formula  symmetry  theory  formation energy [eV/atom]
Co3CuO6  R3, no. 146  PBE  -0.89
ZrNbGe  P4/nmm  r2SCAN  -0.77
Ga3Hf  I4/mmm, no. 139  PBE  -0.38
gadolinium oxytelluride (Gd2O2Te)  I4/mmm, no. 139  PBE  -2.92
PtNiCuS3  P-4m2, no. 115  r2SCAN  -0.41
Ni3Co2Th  P6/mmm, no. 191  r2SCAN  -0.17
SrCuSi3  I4mm  r2SCAN  -0.28
WFePb2O6  P2_1/c, no. 14  r²SCAN+rVV10  -1.79